gaseous SeO, name: selenium monoxide / binary-encounter-Bethe (BEB) theory on Hartree-Fock orbitals with an ωB97M-V threshold (remark: not checked against measurements) / total electron ionization cross section at 100 eV 4.90 Å² / total electron ionization cross section at 200 eV 3.90 Å² / total electron ionization cross section at 500 eV 2.30 Å² / total electron ionization cross section at 1000 eV 1.40 Å²
gaseous IF, name: iodine monofluoride / binary-encounter-Bethe (BEB) theory on Hartree-Fock orbitals with an ωB97M-V threshold (remark: not checked against measurements) / total electron ionization cross section at 100 eV 5.56 Å² / total electron ionization cross section at 200 eV 4.38 Å² / total electron ionization cross section at 500 eV 2.58 Å² / total electron ionization cross section at 1000 eV 1.57 Å²